DFT results

Formula; System; Theory; Remark; Infrared band strength per cell for out-of-plane polarisation [km/mol]
amorphous SiO2 with 4.1 OH/nm²; band of the antisymmetric deformation of CH3 bonded to N (3 modes per cell) at the reacting site before the step O-H* + (O)2Hf(C5H5)(NMe2)* → (O)3Hf(C5H5)* + HNMe2 (earlier: HfCp(NMe2)3 binds at O-H and loses NMe2 as HNMe2, then the grafted group loses NMe2 as HNMe2 to another O-H), 1.5 nm² surface cell; r²SCAN+rVV10; "not checked against measurements; one small patch, and a learned potential made the glass"; 13